Simulation summary

Calculations on Ga replacing Ge at site 4 of an amorphous Ti₀.₃₃(Si,Ge)0.67 film in contact with Si₀.₅Ge₀.₅ (sample 3, coordination: 3 Ti, 2 Ge, 2 Si) with r2SCAN yield a volume change on adding the dopant of 3.04 Å³, an energy remaining after the dopant is removed of 0.0014 eV and an absolute residual ΔV after dopant removal of 0.23 Å³.